Calculated properties

PBEsol run on orthorhombic ordered Sn1.5Ge0.5C [#44] finished: lowest optical phonon at the zone centre (negative if imaginary) = 53.17 cm⁻¹
r2SCAN run on In4PAs2Sb [I-4] finished: lowest optical phonon at the zone centre (negative if imaginary) = 52.20 cm⁻¹, mean lattice thermal conductivity at 300 K = 15.13 W/(m K), lattice thermal conductivity across the c axis at 300 K = 15.38 W/(m K), lattice thermal conductivity along the c axis at 300 K = 14.64 W/(m K), mean lattice thermal conductivity at 300 K with a single isotope of each element = 15.18 W/(m K)
vdW-DF2 run on tetragonal Ba2CoAgC [#123], at 3 GPa finished: lowest optical phonon at the zone centre (negative if imaginary) = 40.09 cm⁻¹
vdW-DF2 run on PtAg3 [Pm-3m], at 2 GPa finished: lowest optical phonon at the zone centre (negative if imaginary) = 93.56 cm⁻¹
HSE06 run on hexagonal Sc2S [#186] finished: lowest optical phonon at the zone centre (negative if imaginary) = 52.07 cm⁻¹
r2SCAN run on AuGa [P-6m2] finished: lowest optical phonon at the zone centre (negative if imaginary) = 104.9 cm⁻¹
LDA run on AgHg2BSe4 [I-4], +1.6% biaxial strain in the (001) plane finished: lowest optical phonon at the zone centre (negative if imaginary) = 17.93 cm⁻¹
PET-OMat-S (machine-learned potential) run on trigonal ZrV5O3 [#157] finished: lowest optical phonon at the zone centre (negative if imaginary) = -31.79 cm⁻¹
PBEsol run on MnFe2Pt3 [P4/mmm] (remark: not the ground state) finished: lowest optical phonon at the zone centre (negative if imaginary) = 81.67 cm⁻¹
HSE06 run on trigonal ordered Mg0.25Zn0.75Se0.75Te0.25 [#156], +1% equibiaxial strain in (11-20), other strain components zero finished: lowest optical phonon at the zone centre (negative if imaginary) = 40.93 cm⁻¹
r2SCAN run on cubic perovskite BaMoO3 [#221] finished: lowest optical phonon at the zone centre (negative if imaginary) = 144.5 cm⁻¹
PET-MAD-S 1.6 (machine-learned potential) run on cubic Mg2GeSe4 [#227] finished: lowest optical phonon at the zone centre (negative if imaginary) = 66.84 cm⁻¹
r2SCAN run on hexagonal YNiSb [#194], with the lattice vectors of YNiAs finished: lowest optical phonon at the zone centre (negative if imaginary) = -91.89 cm⁻¹
r²SCAN+D3(BJ) run on SnPtS2TeSe [C2/m], +2.4% uniaxial strain along [010], other dimensions held finished: lowest optical phonon at the zone centre (negative if imaginary) = 69.19 cm⁻¹
MACE-MPA-0 (machine-learned potential) run on tetragonal LaZnGe3 [#119] (remark: doubtful: it relaxed to a cell whose proportions differ from the given one's by over 8%) finished: lowest optical phonon at the zone centre (negative if imaginary) = 39.03 cm⁻¹
BEEF-vdW run on Au3Li [P4/mmm] finished: lowest optical phonon at the zone centre (negative if imaginary) = 45.04 cm⁻¹